Computed values

Formula  Space group  System  measured  Functional  Remark  Result
orthorhombic Al4CuNiW2  Pmmm  -  -  PET-OMat-S (machine-learned potential)  -  average volume per atom 14.1 Å³ per atom
monoclinic RuOsP4  P2/m  -  -  GGA-PBEsol  -  transverse elastic wave velocity in the polycrystal 4.422 km s⁻¹; Debye temperature from elastic constants 597.7 K
FeTa2S6  Cm  -  -  BEEF-vdW  -  average volume per atom 19.9 Å³ per atom
(010)-oriented monoclinic ZnCd2PbSe4 surface  Cm  8.5 Å film  -  HSE  -  mean nearest-neighbour (NN) spacing 2.547 Å; film thickness t from the outermost nuclear positions 7.261 Å; minimum atomic pair distance r_min 2.375 Å
(010)-oriented monoclinic KCNSe surface  P2_1/c  11.2 Å film  -  DFT-LDA  -  electron affinity (EA) 2.21 eV
(100)-oriented tetragonal Zr2Mn2CGe2 surface  I4/mmm  3.8 Å film  -  HSE03  -  vacuum work function 3.75 eV
(010)-oriented orthorhombic AlAu2 surface  Cmc2_1  17.7 Å film  -  r²SCAN  -  vacuum work function 4.75 eV
tetragonal SnGe2Si5  P-42m  neutral Ge-on-Si antisite (next to 4 Si), 32-atom cell  -  r²SCAN  -  average outward displacement of the defect's nearest neighbors 0.039 Å; greatest distance moved by any host atom 0.039 Å
trigonal Zn2KCsAs2  P-3m1  neutral Cu at an interstitial site, 24-atom cell  -  MGGAC  -  calculated maximum bandgap in the neighbourhood of the Fermi energy 0.822 eV; calculated occupied-unoccupied gap 0.000 eV
(110)-oriented cubic FeCaBa2O6 surface  Fm-3m  11.5 Å film  -  BEEF-vdW  -  magnetic moment 0.40 μB per atom
(010)-oriented monoclinic NiY2Ge surface  P2_1/m  6.1 Å film  -  r²SCAN+rVV10  -  electronic DOS in a window of about ±0.2 eV centered on the Fermi energy 0.532 states/eV per atom
(100)-oriented orthorhombic SrBaSi surface  Pnma  8.4 Å film  -  HSE  -  surface energy per unit area 0.52 J m⁻²
Nb4C2SiGe  P-6m2  (11-20) surface, 6.4 Å film  -  r²SCAN  -  surface energy per unit area 2.43 J m⁻²
tetragonal Ag4Au  I4/mmm  -  -  DFT-LDA  doubtful: it includes the strain energy of another functional's geometry  E_form 0.00 eV per atom
monoclinic VTiZr2Te8  C2/m  -  -  r²SCAN+rVV10  -  magnetic moment 0.12 μB per atom
monoclinic TiHf3S2Se6  C2  2D slab, 1 layer  -  r²SCAN+D3(BJ)  -  ionisation energy 5.92 eV
tetragonal Al4Mn4Si3Ge  I4mm  -  -  GGA-PBEsol  -  magnetic moment 0.53 μB per atom
(001)-oriented monoclinic FeKCl4 surface  P2_1/c  14.6 Å film  -  DFT-LDA  -  ionisation energy 7.24 eV
hexagonal NaRb2As  P6_3/mmc  Te incorporated on the As sublattice, 1 in 8  -  optB88-vdW  doubtful: it includes the strain energy of another functional's geometry  substitution energy E_sub -1.15 eV
stannite Cu2HgSnSe4  I-42m  Mn substituting for Cu, 1 in 8  -  r²SCAN+rVV10  doubtful: the moment doesn't fit the electron count, so bands are partly filled on this k-mesh  calculated occupied-unoccupied gap 0.000 eV
AuNiSb  F-43m  (110) surface, 8.5 Å film  -  HISS+SOC  doubtful: it includes the strain energy of another functional's geometry  surface energy per unit area 0.97 J m⁻²
MnPd2Ga  I4/mmm  -  MnPd2Ga (L21, Fm-3m): formation enthalpy -218 kJ/mol  GGA-PBEsol  -  E_form -0.45 eV per atom
(110)-oriented monoclinic Ga2Ni4La2Ca surface  C2/m  7.6 Å film  -  HSE  doubtful: it includes the strain energy of another functional's geometry  surface energy per unit area 1.22 J m⁻²
Na5H4F  R-3m  neutral Na interstitial, 30-atom cell  -  r²SCAN+D4  doubtful  net spin magnetization integrated over the cell 0.125 μ_B; highest spin moment of any atom 0.007 μ_B